[PBEsol] NpSO5, two-dimensional structure, both in-plane lattice constants changed by +2.4%: mean nearest-neighbour distance = 1.637 Å, vertical height h between the lowest and highest atoms = 3.356 Å, shortest O–neighbor distance in the first coordination shell = 1.549 Å, maximum distance from O to its first-shell neighbors = 1.749 Å
[PBEsol] CaIn2Se4 in P-42m (remark: doubtful): orientationally averaged electronic relative permittivity εr,∞ = 5.991, orientationally averaged refractive index in the long-wavelength limit = 2.448
[mBEEF] Sc4Au3Cu in P4/mmm, (001) in-plane biaxial strain of +1.5%: near-Fermi-level density of states (DOS, window half-width ≈ 0.2 eV) = 0.634 states/eV per atom
[HSE06] InBi2Se4 in R-3m: near-Fermi-level density of states (DOS, window half-width ≈ 0.2 eV) = 0.577 states/eV per atom